When the reaction HCl + Sn(OH)3(OIn(OH)2(H2O)) → In(OH)3(H2O) + SnCl(OH)3 in aqueous solution (undissociated molecules at 1 mol/L in pure water, no explicit solvent) is calculated with r2SCAN-D4/SMD//B3LYP-D4 (remark: checked against only a few measurements), the change in Gibbs energy on reaction at 25 °C is -53.0 kJ mol⁻¹.